Calculations on the recoil ejection of RuCl from the surface of initially bare Ru(0001), then modified (added Cl: 5.3 per nm²) (kick along the outward normal to the group fragment of 1 Ru and 1 Cl as a whole with ligands that it shared with its neighbours, which has 9 Ru-Ru and 2 Cl-Ru bonds to the surface and whose Ru lies 1.96 Å below the highest atom, 0.76 nm² cell at 0 K, one trajectory after a recoil of 9.321 eV) with r2SCAN molecular dynamics yield a magnetic moment within the fragment of 1 Ru and 1 Cl's atomic spheres (at 15.41 fs) of 0.00 μB, a magnetic moment within the fragment of 1 Ru and 1 Cl's atomic spheres (at 31.72 fs) of 2.17 μB, a magnetic moment within the fragment of 1 Ru and 1 Cl's atomic spheres (at 49.36 fs) of 2.67 μB, a magnetic moment within the fragment of 1 Ru and 1 Cl's atomic spheres (at 69.58 fs) of 2.92 μB, a magnetic moment within the fragment of 1 Ru and 1 Cl's atomic spheres (at 91.24 fs) of 3.16 μB and a magnetic moment within the fragment of 1 Ru and 1 Cl's atomic spheres (at 118.25 fs) of 3.26 μB.